First-principles data

When CdLi$_2$SiSe$_4$ (#82) is calculated with r2SCAN50, the calculated minimum direct band gap is 6.100 eV.

We ran DFT (PBEsol) on 9R perovskite barium metasilicate (-1.2% isotropic strain within the (11-20) plane) and found that its volume is 11.5 Å³/atom.

When the sodium barium lanthanum iodide NaBaLaI$_6$ (#143) is calculated with r2SCAN meta-GGA, the lowest zone-center optical phonon frequency (negative if imaginary) is 42.62 1/cm.

When LiCu3TiSe4 (P-43m) is calculated with HSE06 hybrid DFT, the lowest zone-center optical phonon frequency (negative if imaginary) is 65.74 1/cm.